formula	case	functional	remark	log10 per-collision reaction probability (HPL, 100 °C)	log10 per-collision reaction probability (HPL, 200 °C)	log10 per-collision reaction probability (HPL, 300 °C)	log10 per-collision reaction probability (HPL, 400 °C)
the gas-phase ligand exchange Pt(CH3)2(cod) + AlH3 → PtH(CH3)(cod) + AlH2(CH3)	cod: 1,5-cyclooctadiene	transition-state theory with Eckart tunneling on ωB97M-V//ωB97X-D3(BJ)	not checked against measurements; one step's saddle wasn't found in DFT; overstated, as the saddle lies below the reactants	0.0	-0.1	-0.5	-1.0